{"formula": "monoclinic La3Ba2Se6", "sg": "C2/m", "xc": "r²SCAN+rVV10", "field gradient Vzz (Ba) [×10²¹ V/m²]": -4.71, "field gradient's asymmetry (Ba)": 0.01, "quadrupole coupling size (Ba) [MHz]": 26.9, "highest NQR line (Ba) [MHz]": 13.4}
{"formula": "triclinic C16H10CuN12", "sg": "P-1", "xc": "r²SCAN+rVV10", "field gradient Vzz (Cu) [×10²¹ V/m²]": -15.2, "field gradient's asymmetry (Cu)": 0.21, "quadrupole coupling size (Cu) [MHz]": 81.1, "highest NQR line (Cu) [MHz]": 40.8}
{"formula": "tetragonal Al4AuNi", "sg": "P4/mmm", "xc": "r2SCAN", "field gradient Vzz (Al) [×10²¹ V/m²]": -1.40, "field gradient's asymmetry (Al)": 0.91, "quadrupole coupling size (Al) [MHz]": 4.95, "highest NQR line (Al) [MHz]": 1.33}
{"formula": "Mg6Ag5Bi", "sg": "Immm", "xc": "r2SCAN", "field gradient Vzz (Bi) [×10²¹ V/m²]": -8.15, "field gradient's asymmetry (Bi)": 0.07, "quadrupole coupling size (Bi) [MHz]": 83.2, "highest NQR line (Bi) [MHz]": 13.9}
{"formula": "orthorhombic MoAm2N4", "sg": "Fddd", "xc": "r2SCAN", "field gradient Vzz (Mo) [×10²¹ V/m²]": -8.31, "field gradient's asymmetry (Mo)": 0.99, "quadrupole coupling size (Mo) [MHz]": 4.42, "highest NQR line (Mo) [MHz]": 1.17, "field gradient Vzz (N) [×10²¹ V/m²]": -1.82, "field gradient's asymmetry (N)": 0.49}
{"formula": "monoclinic Fr2Te5", "sg": "C2/m", "xc": "r²SCAN+rVV10", "field gradient Vzz (Fr) [×10²¹ V/m²]": -9.70, "field gradient's asymmetry (Fr)": 0.14}
{"formula": "GdMnTeO6", "sg": "C2/c", "xc": "r²SCAN+U", "field gradient Vzz (Gd) [×10²¹ V/m²]": -12.0, "field gradient's asymmetry (Gd)": 0.27, "quadrupole coupling size (Gd) [MHz]": 369, "highest NQR line (Gd) [MHz]": 187, "field gradient Vzz (Mn) [×10²¹ V/m²]": -5.29, "field gradient's asymmetry (Mn)": 0.40}
{"formula": "monoclinic Fe2O3H3Cl", "sg": "P21/c", "xc": "r²SCAN+U", "field gradient Vzz (Cl) [×10²¹ V/m²]": 1.87, "field gradient's asymmetry (Cl)": 0.18, "quadrupole coupling size (Cl) [MHz]": 3.69, "highest NQR line (Cl) [MHz]": 1.86}
{"formula": "triclinic C7H6N4S", "sg": "P-1", "xc": "r²SCAN+rVV10", "field gradient Vzz (S) [×10²¹ V/m²]": 21.1, "field gradient's asymmetry (S)": 0.38, "quadrupole coupling size (S) [MHz]": 35.4, "highest NQR line (S) [MHz]": 18.1}
{"formula": "triclinic C10H6CoN6NaO8", "sg": "P-1", "xc": "r²SCAN+rVV10", "field gradient Vzz (Na) [×10²¹ V/m²]": -0.64, "field gradient's asymmetry (Na)": 0.82, "quadrupole coupling size (Na) [MHz]": 1.62, "highest NQR line (Na) [MHz]": 0.897, "field gradient Vzz (Co) [×10²¹ V/m²]": 1.92, "field gradient's asymmetry (Co)": 0.80}
{"formula": "rhombohedral Pd4Mg2ScCa", "sg": "R-3m", "xc": "r2SCAN", "field gradient Vzz (Ca) [×10²¹ V/m²]": -0.79, "field gradient's asymmetry (Ca)": 0.00, "quadrupole coupling size (Ca) [MHz]": 0.776, "highest NQR line (Ca) [MHz]": 0.166, "field gradient Vzz (Sc) [×10²¹ V/m²]": -0.59, "field gradient's asymmetry (Sc)": 0.00}
{"formula": "rhombohedral ZnAgPdLa", "sg": "R3m", "xc": "r2SCAN", "field gradient Vzz (La) [×10²¹ V/m²]": -6.48, "field gradient's asymmetry (La)": 0.00, "quadrupole coupling size (La) [MHz]": 32.3, "highest NQR line (La) [MHz]": 6.92, "field gradient Vzz (Pd) [×10²¹ V/m²]": 9.92, "field gradient's asymmetry (Pd)": 0.00}
{"formula": "V2Pd8As", "sg": "Immm", "xc": "r2SCAN", "field gradient Vzz (V) [×10²¹ V/m²]": -2.40, "field gradient's asymmetry (V)": 0.37, "quadrupole coupling size (V) [MHz]": 3.02, "highest NQR line (V) [MHz]": 0.638, "field gradient Vzz (As) [×10²¹ V/m²]": 9.90, "field gradient's asymmetry (As)": 0.70}
{"formula": "orthorhombic Pd3La2Ge5", "sg": "Ibam", "xc": "r2SCAN", "field gradient Vzz (La) [×10²¹ V/m²]": -3.06, "field gradient's asymmetry (La)": 0.15, "quadrupole coupling size (La) [MHz]": 15.2, "highest NQR line (La) [MHz]": 3.26}
{"formula": "monoclinic Tl2Te3", "sg": "C2/c", "xc": "r²SCAN+rVV10", "field gradient Vzz (Tl) [×10²¹ V/m²]": -7.87, "field gradient's asymmetry (Tl)": 0.78}
{"formula": "monoclinic CaTlPS4", "sg": "P21/m", "xc": "r²SCAN+rVV10", "field gradient Vzz (Tl) [×10²¹ V/m²]": 6.26, "field gradient's asymmetry (Tl)": 0.43, "field gradient Vzz (Ca) [×10²¹ V/m²]": 1.70, "field gradient's asymmetry (Ca)": 0.67, "quadrupole coupling size (Ca) [MHz]": 1.68, "highest NQR line (Ca) [MHz]": 0.343}
{"formula": "trigonal ZnRbSbBr6", "sg": "P312", "xc": "r²SCAN+rVV10", "field gradient Vzz (Rb) [×10²¹ V/m²]": -2.09, "field gradient's asymmetry (Rb)": 0.00, "quadrupole coupling size (Rb) [MHz]": 6.75, "highest NQR line (Rb) [MHz]": 3.37, "field gradient Vzz (Zn) [×10²¹ V/m²]": -0.30, "field gradient's asymmetry (Zn)": 0.00}
{"formula": "orthorhombic BaOHF", "sg": "Pmn21", "xc": "r2SCAN", "field gradient Vzz (Ba) [×10²¹ V/m²]": 8.91, "field gradient's asymmetry (Ba)": 0.88, "quadrupole coupling size (Ba) [MHz]": 50.8, "highest NQR line (Ba) [MHz]": 28.5, "field gradient Vzz (O) [×10²¹ V/m²]": 12.1, "field gradient's asymmetry (O)": 0.03}
{"formula": "monoclinic Pu2BiNa3Se6", "sg": "C2/m", "xc": "r²SCAN+rVV10", "field gradient Vzz (Bi) [×10²¹ V/m²]": -7.05, "field gradient's asymmetry (Bi)": 0.07, "quadrupole coupling size (Bi) [MHz]": 71.9, "highest NQR line (Bi) [MHz]": 12.0}
{"formula": "hexagonal GaPt", "sg": "P63/mmc", "xc": "r2SCAN", "field gradient Vzz (Ga) [×10²¹ V/m²]": 3.19, "field gradient's asymmetry (Ga)": 0.00, "quadrupole coupling size (Ga) [MHz]": 13.2, "highest NQR line (Ga) [MHz]": 6.59}
{"formula": "monoclinic Mo2La2Ge2C", "sg": "C2/m", "xc": "r2SCAN", "field gradient Vzz (C) [×10²¹ V/m²]": -2.96, "field gradient's asymmetry (C)": 0.49}
{"formula": "tetragonal ZrF4", "sg": "I41/amd", "xc": "r2SCAN", "field gradient Vzz (Zr) [×10²¹ V/m²]": 6.74, "field gradient's asymmetry (Zr)": 0.00, "quadrupole coupling size (Zr) [MHz]": 28.7, "highest NQR line (Zr) [MHz]": 8.60, "field gradient Vzz (F) [×10²¹ V/m²]": 6.37, "field gradient's asymmetry (F)": 0.14}
{"formula": "Fe2NiB2", "sg": "P4/mbm", "xc": "r2SCAN", "field gradient Vzz (B) [×10²¹ V/m²]": -0.27, "field gradient's asymmetry (B)": 0.31, "quadrupole coupling size (B) [MHz]": 0.267, "highest NQR line (B) [MHz]": 0.136}
{"formula": "triclinic CuRbSbCl6", "sg": "P1", "xc": "r²SCAN+U+rVV10", "field gradient Vzz (Rb) [×10²¹ V/m²]": 2.04, "field gradient's asymmetry (Rb)": 0.97, "quadrupole coupling size (Rb) [MHz]": 6.59, "highest NQR line (Rb) [MHz]": 3.77, "field gradient Vzz (Cu) [×10²¹ V/m²]": -13.2, "field gradient's asymmetry (Cu)": 0.11}